DFT results

Compound & Symmetry & Case & Functional & Remark & ¹⁷O quadrupole coupling constant [MHz] & ∫(ρ↑ − ρ↓) dV over the atom's Voronoi cell [electrons] \\
\hline
GaInO4Zn & P2/m & F–Li complex (F_O–Li_Zn), Ga and Zn ordered in rows, charge +2, spin 1, on the O site with 3 In and 1 Zn at a mean 2.12 Å, about C1 symmetry, nucleus: O with 2 Ga at 1.86 to 2.11 Å and 2 Zn at 2.04 to 2.05 Å, 2.65 Å from the atom with the most spin & r2SCAN on HSE06 geometries & - & -2.69 & 0.067 \\
quartz (O2Si) & P3221 & Hf–vacancy complex (Hf_Si–V_O), charge -1, spin 1/2, about C1 symmetry, nucleus: O with 2 Si at 1.60 to 1.62 Å, 3.58 Å from the atom with the most spin & r2SCAN on HSE06 geometries & a lower, rearranged state exists & -5.23 & 0.032 \\
monoclinic O2Zr & P21/c & native Zr interstitial (Zr_i), charge -1, spin 1/2, about C1 symmetry, nucleus: O with 5 Zr at 2.12 to 2.34 Å, 4.71 Å from the atom with the most spin & r2SCAN on HSE06 geometries & - & 1.39 & 0.007 \\
alpha-Al2O3 & R-3c & As on O's site, charge 0, spin 1/2, about C2 symmetry, nucleus: O with 4 Al at 1.85 to 1.95 Å, 2.96 Å from the atom with the most spin, mean of 2 alike & r2SCAN on HSE06 geometries & - & -2.55 & 0.017 \\
monoclinic Ga2O3 & - & F–vacancy complex (F_O–V_Ga), charge 0, spin 1, on the Ga site with 4 O at a mean 1.84 Å and the O site with 3 Ga at a mean 1.91 Å, about C1 symmetry, nucleus: O with 2 Ga at 1.98 Å, with the most spin & r2SCAN on HSE06 geometries & - & -14.1 & 0.903 \\
monoclinic HfO2 & P21/c & native Hf interstitial (Hf_i), charge +1, spin 1/2, about C1 symmetry, nucleus: O with 4 Hf at 2.12 to 2.23 Å, 4.66 Å from the atom with the most spin & r2SCAN on HSE06 geometries & - & -0.59 & 0.014 \\
bixbyite In2O3 & Ia-3 & vacancy–vacancy complex (V_In–V_O), charge 0, spin 1/2, on the In site with 6 O at a mean 2.19 Å, about C1 symmetry, nucleus: O with 3 In at 2.17 to 2.28 Å, with the most spin & r2SCAN on HSE06 geometries & this charge is never the stable one & -11.5 & 0.807 \\
wurtzite ZnO & P63mc & N on O's site next to a vacancy of Zn, charge -2, spin 1/2, about Cs symmetry, nucleus: O with 3 Zn at 1.88 Å, 3.64 Å from the atom with the most spin & r2SCAN on HSE06 geometries & - & 4.23 & 0.005 \\